Relaxed structures from a DFT study of Se on As's site at the As core of the 90° Shockley partial in GaAs (F-43m)

They can include metastable forms and reference structures, such as a clean host or a free molecule. Learned potentials proposed many of the starting structures, and made any amorphous part.

The defect in the dipole's cell (As287Ga288Se, net moment 1 μB), relaxed in r2SCAN:
576
Lattice="19.6274 -19.6999 0.0151 21.968 19.6999 -0.0305 0 0 16.0337" pbc="T T T"
As 22.623 -13.533 0.007
Ga 17.997 -12.709 0.007
As 10.974 -10.27 0.014
As 17.967 -10.25 0.008
As 24.878 -10.229 0.005
Ga 20.286 -9.432 0.008
As 20.32 -6.976 0.012
As 27.2 -6.984 0.011
Ga 29.501 -6.191 0.028
Ga 8.598 -6.125 0.012
Ga 15.699 -6.147 0.003
Ga 22.637 -6.149 0.011
As 8.507 -3.663 0.014
As 15.825 -3.689 0.002
As 22.749 -3.695 0.017
As 29.541 -3.747 0.029
Ga 3.815 -2.868 0.006
Ga 18.186 -2.874 0.009
Ga 25.063 -2.858 0.007
As 18.52 -0.428 0.01
As 25.369 -0.415 0.008
Ga 1.119 0.422 0.007
Ga 20.845 0.422 -0.001
As 28.123 2.818 0.006
As 35.44 2.823 -0.007
As 21.138 2.87 0.006
As 14.353 3.002 -0.003
Ga 16.642 3.749 0.003
Ga 23.474 3.703 0.006
As 30.59 6.064 0.013
As 16.71 6.183 0.006
As 23.582 6.16 0.003
Ga 32.922 6.934 -0.013
Ga 19.006 6.991 0
Ga 25.912 6.976 0.008
As 12.131 9.422 -0.014
As 19.025 9.437 -0.002
As 25.947 9.438 -0.003
Ga 14.43 10.214 0.017
Ga 21.323 10.264 -0.009
Ga 28.275 10.253 0.002
As 14.405 12.652 0.047
As 21.284 12.719 -0.019
As 28.249 12.721 -0.013
Ga 16.691 13.466 -0.019
Ga 23.587 13.543 -0.02
As 3.465 -0.414 0.064
Ga 7.903 0.416 0.062
Ga 30.532 3.559 0.058
Ga 31.843 -3.029 0.184
Ga 13.891 0.619 0.263
As 32.369 -0.643 0.661
Ga 11.631 0.616 1.322
As 34.683 -0.616 1.714
Ga 12.175 -6.061 1.944
As 12.237 -3.574 1.859
As 10.965 2.936 1.902
As 16.985 -16.816 1.997
Ga 19.286 -15.98 2.007
As 19.17 -13.529 2.008
As 26.044 -13.499 1.991
Ga 14.463 -12.751 2.009
Ga 21.474 -12.708 2.009
As 14.462 -10.267 2.006
As 21.439 -10.255 2.01
As 28.306 -10.252 1.995
Ga 30.616 -9.502 2.006
Ga 9.814 -9.401 2.022
Ga 16.797 -9.437 2.014
Ga 23.74 -9.425 2.012
As 30.606 -7.079 2.012
As 16.836 -6.969 2.022
As 23.767 -6.976 2.014
As 9.828 -6.906 2.012
Ga 19.174 -6.155 2.018
Ga 26.073 -6.162 2.011
As 5.028 -3.672 2.018
As 19.295 -3.696 2.029
As 26.158 -3.71 2.011
Ga 35.101 -3.027 1.983
Ga 21.632 -2.86 2.019
Ga 28.464 -2.913 2.027
Ga 14.677 -2.819 1.986
As 28.701 -0.455 1.961
As 21.915 -0.41 2.026
Ga 17.489 0.417 2.037
Ga 24.252 0.433 1.996
Ga 39.306 0.435 1.962
As 4.237 2.876 1.996
As 17.713 2.869 2.01
As 24.616 2.876 2.014
Ga 34.139 3.565 1.99
Ga 20.02 3.698 2.013
Ga 26.993 3.676 2.014
Ga 6.489 3.763 1.962
Ga 13.211 3.825 1.977
As 27.077 6.144 2.012
As 34.092 6.067 1.985
As 13.268 6.243 2.005
As 20.128 6.153 2.006
Ga 29.431 6.926 2.024
Ga 8.701 7.019 1.951
Ga 15.576 6.984 2.009
Ga 22.438 6.986 2.007
As 15.583 9.419 2.015
As 22.473 9.445 1.999
As 29.462 9.419 2.004
Ga 17.874 10.238 2.003
Ga 24.788 10.271 1.999
As 17.838 12.685 1.994
As 24.764 12.733 1.989
Ga 20.123 13.521 1.987
Ga 27.082 13.564 1.994
As 20.017 15.974 1.97
Ga 22.295 16.815 1.971
As 21.989 19.274 1.976
Ga 32.892 -6.304 2.098
Ga 7.347 -2.8 2.059
As 15.19 -0.403 2.069
Ga 4.647 0.43 2.058
As 31.688 2.752 2.108
As 32.856 -3.878 2.2
As 7.033 -0.344 2.2
Ga 30.966 0.382 2.39
As 11.756 -0.365 3.656
Ga 35.713 0.411 3.823
Ga 11.18 -2.761 3.917
As 38.099 -0.429 3.889
Ga 9.855 3.811 3.932
As 9.844 6.239 3.949
As 20.44 -16.821 4.011
Ga 22.728 -15.987 4.016
As 15.675 -13.543 4.007
As 22.617 -13.538 4.014
Ga 17.996 -12.717 4.011
Ga 24.907 -12.714 4.01
As 10.979 -10.267 4.02
As 17.97 -10.259 4.013
As 24.864 -10.27 4.013
Ga 27.159 -9.471 4.004
Ga 13.301 -9.394 4.003
Ga 20.289 -9.438 4.014
As 20.326 -6.982 4.017
As 27.156 -7.041 4.014
As 13.322 -6.904 3.984
Ga 29.466 -6.33 4.015
Ga 22.64 -6.151 4.017
Ga 15.678 -6.115 4.024
Ga 8.673 -6.014 4.022
As 29.45 -3.918 4.009
As 36.244 -3.768 4.001
As 22.755 -3.697 4.019
As 15.772 -3.647 4.038
As 8.697 -3.502 4.027
Ga 3.793 -2.881 4.012
Ga 18.154 -2.854 4.031
Ga 25.07 -2.871 4.014
As 3.46 -0.423 4.015
As 25.326 -0.418 4.011
Ga 1.141 0.427 3.991
Ga 27.635 0.394 3.951
As 28.136 2.826 4.038
As 14.285 2.878 3.966
As 21.143 2.873 4.02
As 35.417 2.853 3.97
As 7.572 2.999 3.99
Ga 16.584 3.685 4.008
Ga 23.477 3.709 4.015
Ga 37.752 3.698 3.963
As 16.683 6.136 4.011
As 23.591 6.17 4.011
Ga 32.934 6.938 3.998
Ga 12.137 7.022 4.008
Ga 18.984 6.96 4.009
Ga 25.922 6.993 4.01
As 12.129 9.446 4.013
As 19.015 9.412 4.003
As 25.967 9.462 4.002
Ga 14.443 10.189 4.029
Ga 21.312 10.249 4.003
Ga 28.301 10.293 4.001
As 21.278 12.704 3.992
As 28.307 12.78 3.992
Ga 16.693 13.482 4.002
Ga 23.578 13.531 3.991
As 23.465 15.986 3.978
Ga 18.859 16.818 3.961
As 18.491 -0.408 4.091
Ga 14.057 0.41 4.061
Ga 20.836 0.424 4.055
Ga 30.559 3.6 4.107
As 30.591 6.09 4.058
As 14.43 12.614 4.055
Ga 31.666 -3.052 4.2
Ga 8.062 0.612 4.275
As 31.14 -0.648 4.707
Ga 10.315 0.609 5.342
As 28.869 -0.613 5.805
As 34.816 -0.48 5.862
Ga 39.258 0.421 5.912
As 10.94 2.93 5.914
As 16.96 -16.824 6.003
Ga 19.27 -15.993 6.013
As 19.16 -13.538 6.018
As 26.043 -13.497 6.028
Ga 14.506 -12.705 6.012
Ga 21.467 -12.718 6.02
As 21.431 -10.263 6.021
As 28.308 -10.253 6.009
As 14.484 -10.236 6.003
Ga 30.611 -9.478 6.035
Ga 9.816 -9.401 6.024
Ga 16.815 -9.424 6.016
Ga 23.733 -9.436 6.016
As 30.604 -7.051 6.042
As 16.854 -6.964 6.014
As 23.758 -6.988 6.023
As 9.828 -6.908 6.025
Ga 19.189 -6.151 6.021
Ga 26.064 -6.194 6.021
Ga 12.173 -6.061 6.008
As 5.005 -3.701 6.01
As 19.315 -3.695 6.022
As 26.129 -3.748 6.026
As 12.226 -3.57 6.007
Ga 28.431 -3.016 5.997
Ga 21.653 -2.862 6.028
Ga 35.088 -2.945 5.984
Ga 7.313 -2.823 6.012
As 21.973 -0.414 6.041
Ga 4.483 0.428 6.046
Ga 24.298 0.438 6.034
As 4.233 2.885 6.009
As 17.692 2.866 6.022
As 24.614 2.884 6.025
Ga 13.23 3.725 5.978
Ga 20.012 3.69 6.021
Ga 26.974 3.696 6.015
Ga 34.233 3.684 6.014
Ga 6.496 3.765 6.02
As 20.122 6.149 6.017
As 34.154 6.149 5.998
As 13.254 6.171 5.999
As 27.073 6.159 6.019
Ga 8.707 7.011 5.97
Ga 15.558 6.953 6.016
Ga 22.435 6.978 6.015
Ga 29.418 6.968 6.035
As 15.581 9.388 6.025
As 22.47 9.436 6.008
As 29.455 9.446 6.014
Ga 17.872 10.22 6.006
Ga 24.785 10.258 6.006
As 17.846 12.665 5.994
As 24.754 12.718 5.996
Ga 20.122 13.528 5.991
Ga 27.071 13.541 5.992
As 20.016 15.986 5.97
Ga 22.295 16.826 5.978
As 21.986 19.286 5.955
Ga 32.905 -6.303 6.065
As 32.88 -3.873 6.115
Ga 14.638 -2.789 6.065
As 6.77 -0.406 6.097
Ga 17.321 0.423 6.091
As 31.909 2.817 6.112
As 14.924 -0.337 6.208
Ga 32.581 0.431 6.336
As 10.195 -0.392 7.66
Ga 35.938 0.38 7.842
Ga 10.822 -2.787 7.918
As 38.24 -0.438 7.948
Ga 9.869 3.782 7.933
As 20.431 -16.822 8.02
Ga 22.72 -15.988 8.025
As 15.679 -13.533 8.02
As 22.622 -13.533 8.025
Ga 17.999 -12.708 8.025
Ga 24.904 -12.67 8.02
As 10.981 -10.257 8.032
As 17.97 -10.248 8.025
As 24.879 -10.229 8.022
Ga 13.313 -9.42 8.013
Ga 20.29 -9.429 8.027
Ga 27.183 -9.425 8.013
As 20.328 -6.971 8.03
As 27.204 -6.98 8.028
As 13.355 -6.945 7.992
Ga 29.51 -6.193 8.043
Ga 8.598 -6.124 8.031
Ga 15.704 -6.142 8.022
Ga 22.647 -6.145 8.031
As 36.242 -3.796 7.972
As 8.507 -3.662 8.033
As 15.83 -3.685 8.021
As 22.771 -3.686 8.035
As 29.563 -3.739 8.037
Ga 3.814 -2.868 8.024
Ga 18.193 -2.869 8.033
Ga 25.097 -2.86 8.036
As 18.534 -0.424 8.036
As 25.507 -0.417 7.973
Ga 1.113 0.421 8.026
Ga 20.866 0.421 8.036
Ga 27.901 0.417 7.973
As 35.446 2.818 7.994
As 7.625 2.889 8.002
As 21.142 2.871 8.028
As 28.183 2.859 7.996
As 14.351 3.003 8.016
Ga 23.477 3.704 8.031
Ga 37.753 3.708 7.991
Ga 16.639 3.752 8.024
As 30.6 6.104 8.029
As 9.837 6.213 7.97
As 16.708 6.186 8.026
As 23.583 6.161 8.024
Ga 12.135 6.992 8.002
Ga 19.003 6.993 8.02
Ga 25.915 6.972 8.027
Ga 32.938 6.951 8.005
As 12.129 9.422 8.015
As 19.023 9.44 8.017
As 25.948 9.435 8.016
Ga 14.437 10.185 8.027
Ga 21.321 10.266 8.01
Ga 28.274 10.255 8.022
As 14.421 12.614 8.045
As 21.283 12.722 8
As 28.249 12.722 8.006
Ga 16.695 13.462 7.99
Ga 23.586 13.545 7.999
As 23.478 16.001 7.987
Ga 18.86 16.798 7.976
As 3.461 -0.414 8.083
Ga 7.902 0.416 8.082
Ga 30.587 3.619 8.069
Ga 31.883 -3.041 8.165
Ga 13.888 0.62 8.282
As 32.466 -0.649 8.56
Ga 11.629 0.617 9.343
As 34.728 -0.619 9.706
As 12.237 -3.574 9.876
As 10.964 2.937 9.92
As 16.979 -16.818 10.017
Ga 19.282 -15.982 10.026
As 19.169 -13.53 10.027
As 26.044 -13.496 10.01
Ga 14.467 -12.75 10.026
Ga 21.474 -12.706 10.027
As 14.466 -10.265 10.023
As 21.443 -10.252 10.028
As 28.304 -10.245 10.015
Ga 30.608 -9.483 10.031
Ga 9.816 -9.401 10.042
Ga 16.801 -9.434 10.032
Ga 23.746 -9.419 10.031
As 30.598 -7.054 10.046
As 16.844 -6.965 10.04
As 23.78 -6.968 10.033
As 9.829 -6.906 10.03
Ga 19.183 -6.15 10.037
Ga 12.176 -6.06 9.962
Ga 26.086 -6.149 10.032
As 5.026 -3.672 10.037
As 19.314 -3.69 10.046
As 26.19 -3.695 10.041
Ga 35.12 -3.033 9.987
Ga 21.657 -2.854 10.041
Ga 14.677 -2.818 10.003
As 21.999 -0.408 10.033
Ga 24.379 0.419 10.019
Ga 39.278 0.43 9.976
As 4.237 2.878 10.014
As 17.713 2.873 10.028
As 24.641 2.871 10.024
Ga 34.152 3.56 10
Ga 20.021 3.702 10.031
Ga 27.016 3.657 10.041
Ga 6.488 3.766 9.98
Ga 13.209 3.826 9.996
As 27.089 6.131 10.024
As 34.1 6.065 10
As 13.268 6.243 10.025
As 20.127 6.156 10.024
Ga 29.436 6.933 10.048
Ga 8.701 7.024 9.97
Ga 15.575 6.986 10.031
Ga 22.437 6.987 10.026
As 15.581 9.42 10.039
As 22.473 9.446 10.017
As 29.463 9.424 10.024
Ga 17.871 10.243 10.021
Ga 24.788 10.27 10.017
As 17.833 12.691 10.013
As 24.762 12.732 10.007
Ga 20.118 13.526 10.004
Ga 27.08 13.564 10.013
As 20.009 15.979 9.987
Ga 22.287 16.817 9.988
As 21.97 19.275 9.992
Ga 32.908 -6.35 10.082
Ga 28.505 -2.902 10.05
Ga 7.346 -2.8 10.077
As 15.189 -0.402 10.085
As 28.787 -0.446 10.062
Ga 4.644 0.431 10.076
Ga 17.487 0.42 10.053
As 31.703 2.774 10.109
As 32.898 -3.942 10.15
As 7.031 -0.343 10.218
Ga 31.066 0.386 10.226
As 11.755 -0.366 11.674
Ga 11.179 -2.762 11.934
As 38.084 -0.429 11.92
Ga 35.679 0.386 11.877
Ga 9.855 3.815 11.95
As 20.44 -16.818 12.029
Ga 22.729 -15.982 12.034
As 15.67 -13.551 12.026
As 22.622 -13.531 12.031
Ga 17.993 -12.719 12.029
Ga 24.912 -12.7 12.028
As 10.981 -10.274 12.038
As 17.971 -10.26 12.031
As 24.877 -10.252 12.032
Ga 13.301 -9.397 12.019
Ga 20.291 -9.436 12.032
Ga 27.172 -9.438 12.025
As 20.335 -6.979 12.035
As 27.182 -7 12.038
As 13.323 -6.905 12.001
Ga 29.48 -6.223 12.048
Ga 15.679 -6.115 12.04
Ga 22.651 -6.142 12.038
Ga 8.672 -6.015 12.04
As 36.234 -3.759 12.029
As 22.781 -3.689 12.039
As 8.697 -3.503 12.044
Ga 3.788 -2.88 12.029
Ga 18.159 -2.853 12.042
As 3.451 -0.422 12.031
Ga 1.129 0.427 12.006
Ga 20.862 0.421 12.048
As 35.403 2.835 11.992
As 14.285 2.878 11.982
As 21.152 2.871 12.029
As 7.573 3.001 12.007
Ga 16.583 3.689 12.026
Ga 23.49 3.7 12.03
Ga 37.739 3.689 11.984
As 16.682 6.141 12.032
As 9.845 6.243 11.966
As 23.595 6.163 12.023
Ga 32.937 6.928 12.016
Ga 12.136 7.029 12.025
Ga 18.983 6.964 12.027
Ga 25.927 6.984 12.023
As 19.012 9.416 12.021
As 12.128 9.454 12.03
As 25.969 9.456 12.016
Ga 21.31 10.252 12.02
Ga 28.301 10.291 12.021
As 21.273 12.708 12.009
As 28.307 12.779 12.01
Ga 16.686 13.491 12.022
Ga 23.574 13.532 12.007
As 23.459 15.988 11.995
Ga 18.851 16.821 11.982
As 29.481 -3.79 12.082
As 15.775 -3.647 12.052
Ga 31.766 -3.089 12.131
Ga 25.104 -2.854 12.057
Se 32.09 -0.677 12.144
As 18.507 -0.408 12.094
As 25.439 -0.414 12.052
Ga 14.055 0.41 12.076
As 28.144 2.821 12.07
Ga 30.541 3.588 12.114
As 30.597 6.081 12.074
Ga 14.441 10.2 12.052
As 14.422 12.627 12.079
Ga 27.809 0.358 12.185
Ga 8.062 0.614 12.292
Ga 10.316 0.61 13.359
Ga 39.249 0.418 13.938
As 10.941 2.931 13.93
As 16.956 -16.826 14.023
Ga 19.267 -15.993 14.03
As 19.161 -13.537 14.036
As 26.045 -13.493 14.044
Ga 14.492 -12.722 14.029
Ga 21.468 -12.713 14.037
As 21.437 -10.257 14.038
As 14.477 -10.249 14.02
As 28.311 -10.243 14.025
Ga 30.611 -9.458 14.046
Ga 9.815 -9.406 14.041
Ga 16.809 -9.431 14.032
Ga 23.74 -9.421 14.033
As 16.85 -6.97 14.029
As 23.774 -6.971 14.042
As 9.828 -6.911 14.041
Ga 19.185 -6.154 14.035
Ga 12.172 -6.063 14.024
Ga 26.081 -6.15 14.045
As 5.004 -3.701 14.025
As 19.312 -3.699 14.033
As 12.226 -3.572 14.022
Ga 21.65 -2.864 14.037
Ga 35.094 -2.922 14.026
Ga 7.312 -2.822 14.028
As 34.835 -0.462 13.98
As 21.966 -0.417 14.042
Ga 24.293 0.426 14.032
As 4.234 2.887 14.025
As 17.695 2.864 14.034
As 24.618 2.876 14.04
Ga 34.201 3.641 14.035
Ga 13.232 3.726 13.993
Ga 20.015 3.687 14.03
Ga 26.98 3.699 14.049
Ga 6.498 3.769 14.036
As 20.124 6.147 14.029
As 34.138 6.117 14.02
As 13.256 6.171 14.013
As 27.072 6.16 14.036
Ga 8.708 7.019 13.986
Ga 15.557 6.963 14.036
Ga 22.437 6.975 14.027
As 22.47 9.434 14.021
As 29.457 9.437 14.031
Ga 17.87 10.225 14.024
Ga 24.786 10.256 14.019
As 17.839 12.671 14.014
As 24.754 12.716 14.009
Ga 20.117 13.531 14.01
Ga 27.07 13.541 14.008
As 20.008 15.989 13.993
Ga 22.289 16.827 13.997
As 21.981 19.287 13.976
As 30.603 -7.027 14.057
Ga 32.899 -6.264 14.091
As 26.186 -3.705 14.061
Ga 14.638 -2.79 14.078
Ga 28.463 -2.795 14.077
As 29.077 -0.454 14.098
As 6.769 -0.406 14.112
Ga 4.482 0.429 14.059
Ga 17.325 0.421 14.094
As 31.86 2.763 14.118
Ga 29.419 6.954 14.055
As 15.576 9.402 14.051
As 32.874 -3.828 14.15
As 14.927 -0.338 14.219
Ga 32.501 0.376 14.363
As 10.195 -0.392 15.675
Ga 10.822 -2.787 15.933
Ga 27.724 0.361 15.909
Ga 35.957 0.395 15.924
Ga 9.871 3.783 15.948
As 20.432 -16.822 16.035
Ga 22.721 -15.988 16.04
As 15.676 -13.533 16.038
Ga 24.903 -12.67 16.036
Ga 13.306 -9.428 16.028
Ga 27.181 -9.426 16.03
As 13.35 -6.951 16.007
As 36.236 -3.795 16.007
As 38.25 -0.437 15.988
As 7.626 2.89 16.017
Ga 37.749 3.711 16.01
As 9.839 6.214 15.984
Ga 12.138 6.992 16.013
As 23.479 16 16.001
Ga 18.856 16.798 16.005
